First-principles data

| Crystal | Space group | Method | Result |
|---|---|---|---|
| Y12Pd6In | Im-3 | r²SCAN | Y 4d orbital occupancy per atom 1.9; mean energy of the filled yttrium 4d states measured from the Fermi level -1.50 eV; Pd 4d orbital occupancy per atom 9.3; mean energy of the filled palladium 4d states measured from the Fermi level -3.56 eV; In 5s orbital occupancy per atom 1.2; mean energy of the filled indium 5s states measured from the Fermi level -5.52 eV |
| η-Sn4Au | Ccce | r²SCAN | Au 5d orbital occupancy per atom 9.5; mean energy of the filled gold 5d states measured from the Fermi level -5.47 eV; Sn 5s orbital occupancy per atom 1.6; mean energy of the filled tin 5s states measured from the Fermi level -6.91 eV; Sn 5p orbital occupancy per atom 2.4; mean energy of the filled tin 5p states measured from the Fermi level -3.42 eV |
| BaAl2Si2O8 (barium aluminosilicate) | P21/c | r²SCAN | Ba 5p orbital occupancy per atom 5.9; barycentre of the filled part of the Ba 5p band referenced to the valence band edge E_v -10.05 eV; Al 3p orbital occupancy per atom 0.7; barycentre of the filled part of the Al 3p band referenced to the valence band edge E_v -3.34 eV; Si 3p orbital occupancy per atom 0.9; barycentre of the filled part of the Si 3p band referenced to the valence band edge E_v -3.79 eV |
| BaCu6Al12 | R-3m | r²SCAN | Ba 5p orbital occupancy per atom 6.0; mean energy of the filled barium 5p states measured from the Fermi level -14.16 eV; Cu 3d orbital occupancy per atom 9.7; mean energy of the filled copper 3d states measured from the Fermi level -4.33 eV; Al 3p orbital occupancy per atom 2.4; mean energy of the filled aluminum 3p states measured from the Fermi level -4.04 eV |
| KCeCu2F8 | I422 | r2SCAN+U | Cu 3d orbital occupancy per atom 9.2; barycentre of the filled part of the Cu 3d band referenced to the valence band edge E_v -3.23 eV; F 2p orbital occupancy per atom 5.6; barycentre of the filled part of the F 2p band referenced to the valence band edge E_v -5.28 eV |
| Ga2Zn2Ag2Mg | C2/m | r²SCAN | Ga 4p orbital occupancy per atom 2.9; mean energy of the filled gallium 4p states measured from the Fermi level -3.35 eV |
| HgLaKSe3 | Cmcm | r2SCAN+rVV10 | K 3p orbital occupancy per atom 6.0; barycentre of the filled part of the K 3p band referenced to the valence band edge E_v -13.27 eV; La 5d orbital occupancy per atom 1.8; La 4f orbital occupancy per atom 0.2; barycentre of the filled part of the La 4f band referenced to the valence band edge E_v -0.81 eV; Hg 5d orbital occupancy per atom 9.9 |
| AlSrSbO5 | C2/c | r²SCAN | Al 3p orbital occupancy per atom 0.7; barycentre of the filled part of the Al 3p band referenced to the valence band edge E_v -3.01 eV; Sb 5s orbital occupancy per atom 0.7; barycentre of the filled part of the Sb 5s band referenced to the valence band edge E_v -8.06 eV; Sb 5p orbital occupancy per atom 1.1; barycentre of the filled part of the Sb 5p band referenced to the valence band edge E_v -4.59 eV |
| C11H8F7N2O3PS | Pc | r2SCAN+rVV10 | F 2p orbital occupancy per atom 5.3; barycentre of the filled part of the F 2p band referenced to the valence band edge E_v -4.97 eV |
| tetragonal RuNb | - | r²SCAN | Nb 4d orbital occupancy per atom 4.0; mean energy of the filled niobium 4d states measured from the Fermi level -3.36 eV; Ru 4d orbital occupancy per atom 7.3; mean energy of the filled ruthenium 4d states measured from the Fermi level -3.43 eV |
| Al3Si | Pm-3m | r²SCAN | Al 3p orbital occupancy per atom 2.0; mean energy of the filled aluminum 3p states measured from the Fermi level -5.17 eV; Si 3p orbital occupancy per atom 2.7; mean energy of the filled silicon 3p states measured from the Fermi level -4.54 eV |
| In3MgBa | I4mm | r²SCAN | Ba 5p orbital occupancy per atom 6.0; mean energy of the filled barium 5p states measured from the Fermi level -14.02 eV; In 5s orbital occupancy per atom 1.3; mean energy of the filled indium 5s states measured from the Fermi level -5.30 eV; In 5p orbital occupancy per atom 2.5; mean energy of the filled indium 5p states measured from the Fermi level -2.32 eV |
| NbTl3Se2S2 | Fmm2 | r2SCAN+rVV10 | Tl 6s orbital occupancy per atom 1.9; barycentre of the filled part of the Tl 6s band referenced to the valence band edge E_v -4.22 eV; Tl 6p orbital occupancy per atom 1.0; Nb 4d orbital occupancy per atom 3.9; Se 4p orbital occupancy per atom 4.4; barycentre of the filled part of the Se 4p band referenced to the valence band edge E_v -1.87 eV |
| BiTlSiS4 | P21/c | r2SCAN+rVV10 | Si 3p orbital occupancy per atom 2.2; S 3p orbital occupancy per atom 4.6; barycentre of the filled part of the S 3p band referenced to the valence band edge E_v -2.09 eV |
| GaIr4Y2Si3 | P-4m2 | r²SCAN | Y 4d orbital occupancy per atom 2.0; mean energy of the filled yttrium 4d states measured from the Fermi level -2.99 eV; Ir 5d orbital occupancy per atom 8.1; mean energy of the filled iridium 5d states measured from the Fermi level -3.36 eV; Ga 4s orbital occupancy per atom 1.1; mean energy of the filled gallium 4s states measured from the Fermi level -7.47 eV |
| HfNp2Na3S6 | C2/m | r²SCAN | Np 6d orbital occupancy per atom 2.1; Np 5f orbital occupancy per atom 4.1; mean energy of the filled neptunium 5f states measured from the Fermi level -1.58 eV; Hf 5d orbital occupancy per atom 2.7; S 3p orbital occupancy per atom 4.7; mean energy of the filled sulfur 3p states measured from the Fermi level -4.47 eV |
| pyrochlore-type TcPbO3 | - | r²SCAN | O 2p orbital occupancy per atom 4.9; mean energy of the filled oxygen 2p states measured from the Fermi level -4.48 eV |
| Rb2BeSiSe4 | Fddd | r2SCAN+rVV10 | Rb 4p orbital occupancy per atom 6.0; barycentre of the filled part of the Rb 4p band referenced to the valence band edge E_v -10.82 eV; Si 3p orbital occupancy per atom 2.2; Se 4p orbital occupancy per atom 4.7; barycentre of the filled part of the Se 4p band referenced to the valence band edge E_v -2.04 eV |
| MnN4H8Cl2 | C2/m | r2SCAN+rVV10 | Mn 3d orbital occupancy per atom 5.2; barycentre of the filled part of the Mn 3d band referenced to the valence band edge E_v -2.28 eV; N 2p orbital occupancy per atom 3.9; barycentre of the filled part of the N 2p band referenced to the valence band edge E_v -6.85 eV; H 1s orbital occupancy per atom 0.4; barycentre of the filled part of the H 1s band referenced to the valence band edge E_v -8.07 eV |
| NbCdO3F | P21/m | r²SCAN | F 2p orbital occupancy per atom 5.7; barycentre of the filled part of the F 2p band referenced to the valence band edge E_v -2.97 eV |
| Sr8ZnBi5 | I-4 | r2SCAN+rVV10 | Zn 3d orbital occupancy per atom 10; mean energy of the filled zinc 3d states measured from the Fermi level -7.74 eV; Bi 6s orbital occupancy per atom 1.8; mean energy of the filled bismuth 6s states measured from the Fermi level -10.27 eV; Bi 6p orbital occupancy per atom 4.9; mean energy of the filled bismuth 6p states measured from the Fermi level -1.68 eV |
| Bi2Rh | Pnnm | r2SCAN+rVV10 | Rh 4d orbital occupancy per atom 8.5; mean energy of the filled rhodium 4d states measured from the Fermi level -2.49 eV; Bi 6s orbital occupancy per atom 1.8; mean energy of the filled bismuth 6s states measured from the Fermi level -11.02 eV; Bi 6p orbital occupancy per atom 3.1; mean energy of the filled bismuth 6p states measured from the Fermi level -2.96 eV |
| Ga3Pt4ScY2 | P-4m2 | r²SCAN | Y 4d orbital occupancy per atom 1.9; mean energy of the filled yttrium 4d states measured from the Fermi level -2.77 eV; Sc 3d orbital occupancy per atom 1.8; mean energy of the filled scandium 3d states measured from the Fermi level -2.57 eV; Pt 5d orbital occupancy per atom 8.9; mean energy of the filled platinum 5d states measured from the Fermi level -3.88 eV |
| NbAuIn2 | P4/mmm | r²SCAN | Nb 4d orbital occupancy per atom 4.6; mean energy of the filled niobium 4d states measured from the Fermi level -2.11 eV; Au 5d orbital occupancy per atom 9.6; mean energy of the filled gold 5d states measured from the Fermi level -5.22 eV; In 5s orbital occupancy per atom 1.0; mean energy of the filled indium 5s states measured from the Fermi level -6.62 eV |